Computed values

Compound; Space group; Case; Functional; Result
TiHfSSe3; P3m1, trigonal; at 0.5 GPa; DFT (PBEsol); average DOS within approximately ±0.2 eV of the Fermi level 0.171 states/eV per atom
K2TiNbO6; Fm-3m, cubic; -; MS0; average DOS within approximately ±0.2 eV of the Fermi level 0.473 states/eV per atom
In2Bi2Te5; P-3m1, trigonal; -; SCAN+rVV10; average DOS within approximately ±0.2 eV of the Fermi level 0.357 states/eV per atom
BaZn2GeAl; I4mm, tetragonal; on the lattice of BaZn2GeSi; DFT (PBEsol); "average DOS within approximately ±0.2 eV of the Fermi level 0.353 states/eV per atom; direction-averaged Drude plasma frequency 4.741 eV; Drude ħω_p (ab-plane component) 4.755 eV; c-axis Drude plasma frequency 4.713 eV; directionally averaged resistivity–mean free path product 15.75 10⁻¹⁶ Ω m²; (ρλ)_ab 15.82 10⁻¹⁶ Ω m²"
Ti2RuRh; Fm-3m, cubic; -; hybrid DFT (HSE06); "average DOS within approximately ±0.2 eV of the Fermi level 0.620 states/eV per atom; ⟨v_F⟩ 5.125 10⁵ m/s"
Sn2GeSi; Pmm2; +1.5% biaxial strain in the (001) plane, other dimensions held; DFT (PBEsol); "average DOS within approximately ±0.2 eV of the Fermi level 0.077 states/eV per atom; strain energy E_s 4.768 meV per atom; mean in-plane normal stress in the tension-positive convention 1.766 GPa"
CdCuSb2; Amm2, orthorhombic; -; DFT (PBEsol); "average DOS within approximately ±0.2 eV of the Fermi level 0.330 states/eV per atom; ⟨v_F⟩ 9.748 10⁵ m/s; isotropic shear modulus μ (Hill approximation) 13.31 GPa; E_VRH 36.03 GPa; direction-averaged Drude plasma frequency 6.468 eV; directionally averaged resistivity–mean free path product 13.30 10⁻¹⁶ Ω m²"
PtPd; Pmmn, orthorhombic; -; DFT (r2SCAN); "average DOS within approximately ±0.2 eV of the Fermi level 1.865 states/eV per atom; ⟨v_F⟩ 2.736 10⁵ m/s; direction-averaged Drude plasma frequency 6.730 eV; directionally averaged resistivity–mean free path product 5.044 10⁻¹⁶ Ω m²"
Hf2CSn MAX phase; -; -; hybrid DFT (HSE06); average DOS within approximately ±0.2 eV of the Fermi level 0.285 states/eV per atom
TaCu5; P4/mmm, tetragonal; -; rMS-RPBEl; average DOS within approximately ±0.2 eV of the Fermi level 0.488 states/eV per atom
Ti2TaSn; P4/mmm, tetragonal; -; DFT (PBEsol); "average DOS within approximately ±0.2 eV of the Fermi level 0.711 states/eV per atom; ⟨v_F⟩ 3.559 10⁵ m/s; isotropic shear modulus μ (Hill approximation) 64.92 GPa; E_VRH 168.5 GPa; elastic stiffness constant C11 192.9 GPa; elastic stiffness constant C12 129.4 GPa"
Cu2In; Fd-3m, cubic; -; DFT (PBEsol); "average DOS within approximately ±0.2 eV of the Fermi level 0.234 states/eV per atom; direction-averaged Drude plasma frequency 6.406 eV; directionally averaged resistivity–mean free path product 12.24 10⁻¹⁶ Ω m²"
Sr2Ag; I4/mcm, tetragonal; -; optB88-vdW; average DOS within approximately ±0.2 eV of the Fermi level 0.859 states/eV per atom
MgSc4Zr; P4/mmm, tetragonal; -; HSE12s; average DOS within approximately ±0.2 eV of the Fermi level 1.210 states/eV per atom
Hf3Ru2Ni; P4/mmm; on the lattice of Hf3Ru2Ir; DFT (r2SCAN); "average DOS within approximately ±0.2 eV of the Fermi level 0.675 states/eV per atom; direction-averaged Drude plasma frequency 4.303 eV; Drude ħω_p (ab-plane component) 4.081 eV; c-axis Drude plasma frequency 4.715 eV; directionally averaged resistivity–mean free path product 11.68 10⁻¹⁶ Ω m²; (ρλ)_ab 13.65 10⁻¹⁶ Ω m²"
AgAl; Amm2, orthorhombic; -; hybrid DFT (HSE06); average DOS within approximately ±0.2 eV of the Fermi level 0.182 states/eV per atom